{"compound": "amorphous gallium zinc oxide with an atomic Ga:Zn ratio of 5:1", "system": "O atom (bonded to 3 Ga; 3.80 Å from the defect) at an O vacancy (charge 0; the missing O was bonded to 3 Ga; nearest metals Ga at 1.6 Å, Ga at 1.6 Å, Ga at 2.9 Å, Zn at 3.7 Å and Ga at 3.7 Å)", "method": "r2SCAN", "remark": "such values missed their lab check; a learned potential made the glass", "nuclear quadrupole coupling constant C_Q of ¹⁷O [MHz]": 5.83, "EFG asymmetry parameter η": 0.13}
{"compound": "amorphous gallium zinc oxide with an atomic Ga:Zn ratio of 1:1", "system": "H atom (neighbours Zn at 1.58 Å (which has 3 O), Zn at 1.80 Å (5 O); nearest O at 2.59 and 2.81 Å) at interstitial H (charge -1; as H on metal; nearest metals Zn at 1.6 Å, Zn at 1.8 Å, Ga at 3.1 Å, Ga at 3.2 Å and Zn at 3.3 Å)", "method": "HSE06 on r2SCAN geometries", "remark": "such values missed their lab check, which had only other elements; a learned potential made the glass; usually not the lowest form at this charge", "quadrupolar coupling C_Q(²H) [MHz]": 0.074, "EFG asymmetry parameter η": 0.27}
{"compound": "hydroxylated α-Al2O3(0001) surface with 15.3 bridging OH groups per nm²", "system": "C atom (bonded to H and 3 C; one of 3 alike) of intact adsorbed Al(iBu)3, adsorption density 0.73 nm⁻²", "method": "r2SCAN ΔSCF on r2SCAN+rVV10 geometries", "remark": "not checked against measurements", "core-level C 1s binding-energy shift (relative to C bonded to H and 3 C in gaseous Al(iBu)3) [eV]": -1.67, "initial-state part of the C 1s shift (relative to C bonded to H and 3 C in gaseous Al(iBu)3) [eV]": -0.87, "final-state (screening) part of the C 1s shift (relative to C bonded to H and 3 C in gaseous Al(iBu)3) [eV]": -0.80}
{"compound": "reaction SiH2I2* → SiHI2* + H* on Si-terminated tetragonal MoSi2(112) precovered with 3.6 (Cp) per nm²", "system": "surface cell area 1.65 nm²", "method": "harmonic transition-state theory on RPBE//rev-vdW-DF2", "remark": "the layer rearranges into a higher form than its reference, and a lower one may exist; the search may have missed a lower arrangement of the layer; the barrier may be too low, as DFT didn't follow the whole path; the reactant is unbound in this method, so this means little", "log10(kf/s⁻¹) at 200 °C": -8.6, "log10(kf/s⁻¹) at 300 °C": -5.0, "log10(kf/s⁻¹) at 400 °C": -2.4}
{"compound": "N diffusion along the Σ3 (111)[1-10] symmetric tilt grain boundary in bcc Mo", "method": "r2SCAN", "remark": "this method missed its lab check", "Q ∥ [1-10] (incl. any defect formation) [eV]": 1.89, "Q ∥ [11-2] (incl. any defect formation) [eV]": 1.93, "activation energy in the easiest direction minus the bulk value [eV]": 1.10, "activation energy in the easiest direction minus the bulk value, plus the segregation energy [eV]": -1.35}
{"compound": "orthorhombic Sb2Se3", "space_group": "Pnma, No. 62", "system": "Sn incorporated on the Sb sublattice (Sn_Sb), 4c site, 5-fold coordinated by selenium, average site–Se distance 2.84 Å", "method": "DD-RSH-CAM", "remark": "this method missed its lab check", "transition level ε(+1/-1) measured from the VBM [eV]": 0.47, "transition level ε(+1/-1) measured down from the CBM [eV]": 0.90}
{"compound": "H2O* on Al/Cu-terminated η2-CuAl(001), Miller indices in the b < c < a setting", "method": "RPBE//rev-vdW-DF2", "remark": "the same calculation in rev-vdW-DF2 missed its lab check", "Ead (negative = bound) [eV]": -0.42}
{"compound": "pristine copper (111) substrate", "system": "C atom (bonded to H, 2 C and Ru; one of 2 alike) of intact adsorbed tricarbonyl(1,3-cyclohexadiene)ruthenium, adsorption density 1.14 nm⁻²", "method": "PBEsol ΔSCF on r2SCAN+rVV10 geometries", "remark": "not checked against measurements; partly dissociated, with a bond stretched by over 18%; at best metastable, as a reacted form is lower", "core-level C 1s binding-energy shift (relative to C bonded to H, 2 C and Ru in gaseous Ru(chd)(CO)3, a mean over 2 such atoms, after adding the adsorbate-free surface's work function) [eV]": -1.40}
{"compound": "reaction N2* → 2 N* on Si-terminated tetragonal WSi2(112) precovered with 14.5 Si per nm²", "system": "surface cell area 1.24 nm²", "method": "r2SCAN+rVV10//rev-vdW-DF2", "remark": "not checked against measurements; the surface itself rearranges; the layer rearranges into a lower form than its reference; an adsorbed state may be short-lived; the search may have missed a lower arrangement of the layer", "energy change of the surface reaction, each species adsorbed on its own [eV]": -3.56}
{"compound": "wurtzite AlN", "space_group": "P63mc", "system": "Ca on Al's site next to Sc on Al's site, charge -1", "method": "r2SCAN", "remark": "such values missed their lab check", "ΔEB(N 1s) w.r.t. perfect bulk (initial-state approx., 1 atom, 1.4 Å from defect center) [eV]": -1.38, "ΔEB(N 1s) w.r.t. perfect bulk (initial-state approx., 1 atom, 2.1 Å from defect center) [eV]": -0.54, "ΔEB(N 1s) w.r.t. perfect bulk (initial-state approx., 1 atom, 2.7 Å from defect center) [eV]": -1.44, "ΔEB(N 1s) w.r.t. perfect bulk (initial-state approx., 1 atom, 2.8 Å from defect center) [eV]": -1.43, "ΔEB(N 1s) w.r.t. perfect bulk (initial-state approx., 1 atom, 3.1 Å from defect center) [eV]": -0.73, "ΔEB(N 1s) w.r.t. perfect bulk (initial-state approx., 1 atom, 3.2 Å from defect center) [eV]": -0.72}
{"compound": "a-HfO2/a-In3GaZn2O8 stack", "system": "In atom (bonded to 5 O at 2.02 to 2.20 Å; 2.9 Å from the defect's centre; 1.1 Å into the amorphous In3GaZn2O8 from the interface) at interstitial O (charge 0; 1.0 Å into the amorphous HfO2 from the interface) in a stack", "method": "PBEsol ΔSCF on HSE06 geometries", "remark": "atoms' shifts narrowly missed their lab check; one small model of the interface", "In 3d core-level shift relative to the same atom in the defect-free structure [eV]": -0.06, "initial-state term of ΔEB(In 3d) relative to the same atom in the defect-free model [eV]": -0.03, "core-hole screening contribution to the In 3d shift with respect to the same atom in the absence of the defect [eV]": -0.03}
{"compound": "Al3 Ti1", "space_group": "I4/mmm, No. 139", "system": "vacancy-mediated migration of Os, starting from an Os_Al–V_Al pair, whose minimum-energy arrangement puts Os on the Ti sublattice", "method": "optB86b-vdW on r2SCAN geometries", "remark": "not checked against measurements; the host rearranges differently round the pair and the lone vacancy", "solute–vacancy binding energy (positive = attractive) [eV]": 0.62}
{"compound": "reaction Al(CH3)2* + NiCl2* → Al(CH3)2Cl* + NiCl* on the Al-terminated Ni2Al3(10-11) surface", "method": "harmonic transition-state theory on RPBE//rev-vdW-DF2", "remark": "the saddle is only one stage's, and another may be higher; DFT didn't follow the whole path", "log10 of the forward rate constant in s⁻¹ at 200 °C, per site at unit coverages": 8.5, "log10 of the forward rate constant in s⁻¹ at 300 °C, per site at unit coverages": 9.1, "log10 of the forward rate constant in s⁻¹ at 400 °C, per site at unit coverages": 9.5, "lg(k_rev/s⁻¹) at 300 °C, site-normalised, unit coverages": 8.2}
{"compound": "3C-SiC", "space_group": "F-43m, No. 216", "system": "defect pair of antisite C on the Si sublattice and Al incorporated on the Si sublattice (C_Si–Al_Si), 3C host, defect with charge -1 and Cs point-group symmetry", "method": "r2SCAN", "average distance between the defect C atom and 4 neighboring C atoms [Å]": 1.677, "total spin magnetic moment [μB]": 0}
{"compound": "zinc-blende InP", "space_group": "F-43m", "system": "Mg on In's site next to P on In's site, charge 0, spin 1/2, about C1 symmetry, nucleus: In with 4 P at 2.55 to 2.60 Å, 6.38 Å from the atom with the most spin", "method": "DD-PBE0 on HSE06 geometries", "remark": "rough, as it's sensitive to the k-mesh; the isotropic part lacks core polarization", "isotropic hyperfine coupling constant a_iso for ¹¹⁵In [MHz]": 77.4, "axial hyperfine parameter b for indium-115 (with A∥ = a + 2b) [MHz]": 3.93}
{"compound": "Ag_i in amorphous Al3O3N", "system": "charge q = -1, EF − E_VBM = Eg/2, mean of the per-cell minimum-energy sites", "method": "PBEsol on r2SCAN geometries", "remark": "not checked against measurements; a learned potential made the glass", "solution energy relative to bulk Ag [eV]": 3.32, "solution energy relative to an isolated Ag atom [eV]": 0.23}
{"compound": "C-type Y2O3", "system": "defect pair of the H interstitial and Hf incorporated on the Y sublattice (H_i–Hf_Y), charge -1, spin 1/2, on the Y site with 6 O at a mean 2.28 Å, about C1 symmetry, nucleus: Hf with 6 O at 2.06 to 2.14 Å, part of the defect, 3.52 Å from the atom with the most spin", "method": "DD-PBE0 on HSE06 geometries", "atomic spin population (Voronoi partitioning) [electrons]": 0.004}
{"compound": "HCHO(ads) → HCO(ads) + H(ads) on Rh(111) at a Cl precoverage of 6.0 nm⁻²", "system": "surface cell area 1.01 nm²", "method": "RPBE//rev-vdW-DF2", "remark": "not checked against measurements", "energy change of the surface reaction, each species adsorbed on its own [eV]": -0.26}
{"compound": "amorphous In2O3", "system": "In atom (bonded to 6 O; 3.54 Å from the defect) at an O vacancy (charge 0; the missing O was bonded to 4 In; nearest metals In at 1.8 Å, In at 1.9 Å, In at 2.2 Å, In at 2.9 Å and In at 3.5 Å)", "method": "LAK on r2SCAN geometries", "remark": "such values missed their lab check, which had only other elements; a learned potential made the glass; it may ionize in a larger cell", "indium-115 quadrupolar coupling C_Q [MHz]": 278}
{"compound": "α-cristobalite SiO2(101) slab bearing 4.9 single silanols (≡Si-OH) per square nanometer of surface", "system": "loss peak (mostly the O-H stretch of weakly hydrogen-bonded OH bonded to Si; the lower in wavenumber of 2 such) in the infrared difference spectrum (after less before, reacting groups only, field normal to the surface, 20 cm-1 line width) of the step O-SiMe3* + ZrCl4 → O-ZrCl3* + SiMe3Cl (earlier: SiMe3(NMe2) binds at O-H and loses NMe2 as HNMe2), cell area 1.6 nm²", "method": "r2SCAN+rVV10", "remark": "such values missed their lab check in r2SCAN+rVV10; the product may have lower forms", "wave number (harmonic) [1/cm]": 3696}
{"compound": "Al1 Ni1", "space_group": "Pm-3m, No. 221", "system": "random substitution of aluminum by niobium, defect concentration 11.8 per 100 sites overall, 24% on the Al sublattice, FM starting configuration, frozen lattice, orientationally averaged, 1/ρ = 1/ρ_↑ + 1/ρ_↓", "method": "LDA + Kubo-Greenwood on PBEsol geometries", "remark": "spin mixing could raise it", "residual electrical resistivity [μΩ-cm]": 114, "residual electrical resistivity normalized by defect concentration [μΩ cm per % of sites]": 9.7}
{"compound": "periclase (MgO)", "system": "Fe interstitial (Fe_i), within the relaxation time approximation at 300 K, 1 × 10^20 defects per cm^3, each with charge +3 and 5 unpaired electrons, no scattering by free carriers", "method": "HSE06 (partly with r2SCAN force constants) + T-matrix and Boltzmann transport", "remark": "the same calculation in r2SCAN missed its lab check on dopants that give free carriers; the defect's scattering is probably a little low; leaves out scattering by the defect's spin or reorientation", "upper cutoff frequency for 50% of the cumulative phonon thermal conductivity [THz]": 6.1, "phonon mean free path at 50% cumulative thermal conductivity [nm]": 19}
{"compound": "the reaction CH3C(CH3)N* → CH3C(CH2)N* + H* on Ni/Si-terminated NiSi(010) (axes b < a < c)", "method": "harmonic transition-state theory on RPBE//rev-vdW-DF2", "log10(kf/s⁻¹) at 200 °C": 3.0, "log10(kf/s⁻¹) at 300 °C": 4.5, "log10(kf/s⁻¹) at 400 °C": 5.6, "lg(k_rev/s⁻¹) at 300 °C, site-normalised, unit coverages": 7.0}
{"compound": "a single Ir adatom at a close-packed step of Pt(100)", "method": "transition-state theory on RPBE with r2SCAN+rVV10's prefactor", "remark": "the same calculation in r2SCAN+rVV10 missed its lab check on barriers; the adatom is metastable, as it's lower once it enters or rearranges the surface; functionals disagree on its spin; the prefactor is assumed, and may be tenfold off", "push-out rate per path for descending the step at 25 °C [s⁻¹]": 28000, "push-out rate per path for descending the step at 100 °C [s⁻¹]": 1.1e+06, "push-out rate per path for descending the step at 250 °C [s⁻¹]": 7.3e+07, "push-out rate per path for descending the step at 400 °C [s⁻¹]": 7.4e+08}
{"compound": "N dangling bond (backed by two Si) with added H near the interface of SiO2 on Si3N4 (model 2)", "system": "d_int = 1.6 Å (in a-Si3N4, from interface #2)", "method": "HISS", "remark": "one site in one model; a metastable level in HSE06; the glass itself may hold the carrier; a lower structure may be missing; the carrier is trapped on other atoms nearby; the same calculation in HSE06 missed its lab check", "ε(+1/0) − E_VBM, a-Si3N4 [eV]": 0.24}
{"compound": "aqueous scission of the silicon–nitrogen bond in Si(CH3)(OH)2-NHSiH3 (a molecular model for SiCN) by H3PO4 in the presence of H3O⁺", "system": "microsolvated by 3 additional H2O, c(preassociated etchant) = 1 mol/L, associative path", "method": "B3LYP-D4/C-PCM", "remark": "this method missed its lab check; ωB97M-V's Si-N barriers are far below those from measured etch rates", "increase in Gibbs energy at 25 °C across the pair of points setting the barrier in ωB97M-V [kJ/mol]": 32.6}
{"compound": "non-crystalline In–Ga–Zn oxide with [In]:[Ga]:[Zn] = 2:1:1", "system": "In atom (with a share of the trapped electrons; neighbours O at 2.11, 2.13, 2.26, 2.42 and 2.47 Å; nearest metal In at 2.79 Å; 2.28 Å from the defect) at an O vacancy holding one H (charge -1; as H on metal; the missing O was bonded to 3 In and 1 Zn; nearest metals In at 1.8 Å, In at 2.1 Å, Zn at 2.2 Å, In at 2.3 Å and Ga at 3.2 Å)", "method": "HSE06 on r2SCAN geometries", "remark": "such values missed their lab check, which had only other elements; a learned potential made the glass; it may ionize in a larger cell; metals trap two of the electrons, and in HSE06 such forms are almost never as stable as charge +1", "indium-115 quadrupolar coupling C_Q [MHz]": -353, "EFG asymmetry parameter η": 0.82}
{"compound": "H interstitial near the amorphous Al2O3/bixbyite In2O3(001) interface", "system": "bixbyite In2O3, 2.1 Å from interface 1, O CN = 1 at q = +1, In CN = 1 at q = -1", "method": "HSE06", "remark": "one site in one model", "spin-only total magnetic moment of the supercell, charge state 0 [μB]": 1, "intrinsic atomic orbital charge, H atom, q = 0 [e]": 0.05, "largest Hirshfeld atomic magnetic moment, on H, in charge state 0 [μB]": 0.44}
{"compound": "H-covered GaN(0001)", "system": "band of the Ga-H stretch of GaH bonded to three N (2 modes per cell) at the reacting site before the step H* + H* → H2(g) (at two neighbouring top atoms (Ga-H and Ga-H); with H on three top atoms in four), 1.0 nm² cell", "method": "PBEsol", "remark": "not checked against measurements; rough, from few k-points", "per-cell infrared absorption intensity summed over x and y in the surface plane [km/mol]": 0.7}
{"compound": "zinc-blende GaAs", "space_group": "F-43m", "system": "interstitial C, in its lowest form at each charge", "method": "DD-r2SCAN", "remark": "the spin is unsure", "relaxation volume in charge state 0 [Å3]": 14.3, "minimum dE_f/dε over defect orientations for biaxial tensile strain in the (001) plane, charge state 0 [meV/%]": -134, "largest (most positive or least negative) strain derivative of the formation energy among defect orientations, (001) biaxial tension, q = 0 [meV/%]": 38, "dE_f/dε for uniaxial stress ∥ [110] (ε > 0 in tension, q = 0, min. over orientations) [meV/%]": -66, "highest slope of formation energy vs. tensile strain among defect orientations, uniaxial stress along [110], charge 0 [meV/%]": 59}
{"compound": "carbon at an interstitial site near the interface of nitrided SiO2 with the polar basal faces of 4H-SiC", "system": "1.2 Å into the amorphous SiO2 from interface 1, the Si face, (0001), of 4H-SiC against nitrided SiO2, bonded to 1 C + 1 H at charge +2, bonded to 1 C + 1 H + 2 Si at charge -2", "method": "HSE06", "remark": "one site in one model; the defect moves or rebonds away from this site", "spin-only total magnetic moment of the supercell, charge state -1 [μB]": 1, "shortest bond length of the C atom, to H, charge state -1 [Å]": 1.083, "intrinsic atomic orbital charge, C atom, q = -1 [e]": -0.55, "largest Hirshfeld atomic magnetic moment, on C, in charge state -1 [μB]": 0.44}
{"compound": "bare TiN(100)", "system": "surface Ti atom (bonded to 5 N, and to O of the adsorbate; level with the adsorbate-free surface's top heavy atom) beside intact adsorbed WOCl4, coverage 0.86 per nm²", "method": "PBEsol ΔSCF on r2SCAN+rVV10 geometries", "remark": "its lab check passed, but had no case like this; its calibration, in a metal, may not carry over", "Ti 2p3/2 BE (vs. EF, one-point calibration to experiment) [eV]": 454.97}